DFT results

formula & space group & system & theory & result \\
\hline
C2/c ZnSiO$_3$ (110)/Fm$\bar{3}$m HfO$_2$ (111) interface & - & - & r2SCAN+rVV10 & work of separation per unit area 1.35 J m⁻²; shortest interatomic distance across the interface 1.90 Å; interface dipole potential 0.231 eV \\
In$_{0.625}$Ga$_{0.375}$As–In$_{0.4375}$Al$_{0.3125}$Ga$_{0.25}$As$_{0.3125}$P$_{0.6875}$ heterointerface on InP(001) & - & - & HSE06 with spin–orbit coupling & conduction-band offset (second layer minus the first layer) 0.704 eV; valence-band offset (first layer minus the second layer) 0.321 eV; calculated band gap E$_g$ of the first layer 0.536 eV; calculated band gap E$_g$ of the second layer 1.56 eV \\
La3Ti4O12 & Im-3 & - & r2SCAN & cell volume per atom 12.5 Å³/atom \\
Fm-3m KI(110) on R-3c RhF3(10-14) & - & - & r2SCAN+rVV10 & work of separation per unit area 1.56 J m⁻²; shortest interatomic distance across the interface 2.43 Å; interface dipole potential -2.83 eV \\
Pm$\bar{3}$m KMgF$_3$ (100) on top of Pbam PbZrO$_3$ (100) & - & - & r2SCAN+rVV10 with HSE06 band edges & valence-band offset (film minus the substrate) -3.74 eV; conduction-band offset (film minus the substrate) 2.52 eV \\
ZnHf5B8 & R-3m, no. 166 & partner: Cu(111) & r2SCAN & W$_{adh}$ with Cu(111) (DFT, r²SCAN) 3.77 J m⁻²; wetting ratio with the copper (111) surface calculated using the r²SCAN meta-GGA 1.20 \\
trirutile-type Al$_2$TeO$_6$ & - & - & r2SCAN & mass density 5.32 g/cm3; formation energy with respect to competing phases -128 meV atom⁻¹; cohesion energy 5.32 eV atom⁻¹ \\
Mg$_2$Ir$_2$B & Immm, No. 71 & - & PBEsol & net magnetic moment μ 0.00 μB/atom \\